Calculated properties

HSE06 hybrid DFT predicts that ZrTiSi2 in P21/m has a mean atomic volume of 16.1 Å^3/atom.

DFT (PBEsol) predicts that TiAu5 in Cmmm (under 5 GPa pressure) has a magnetic moment of 0.10 Bohr magnetons per atom.

HSE06 hybrid DFT gives CsZn2BO3Cl2 in R32 ((0001) biaxial strain, ε = -0.5%) a lattice parameter a of 4.974 Å, a unit cell dimension c of 29.37 Å, a ρ of 3.114 g/cc, a mean NN distance of 1.932 Å, a shortest bond length from Cs to its first coordination sphere of 3.443 Å and a first-shell Cs bond distance (max.) of 3.443 Å.

WC predicts that MoB3 in R-3m (+2.4% biaxial strain in the (0001) plane) has a calculated bandgap of 0.00 eV.

r2SCAN+rVV10 predicts that MnCoS2 in P-4m2 has a formation enthalpy of -0.51 eV atom⁻¹.

HSE06 hybrid DFT gives Cd4Hg2Se2TeS3 in C2 a highest zone-center phonon frequency of the computed cell of 267.7 cm-1 and a ΔH_mix relative to Cd2HgSeTe2 (Imm2) and Cd2HgSeS2 (Imm2) of 18.94 meV/atom.

DFT-LDA gives Sn2SiS3Se3 in P3m1 a formation enthalpy of -0.39 eV atom⁻¹.

PBEsol+SOC gives WCu4 in I4/mmm (remark: doubtful) a density of states within about 0.2 eV of the Fermi energy of 0.455 states/eV per atom.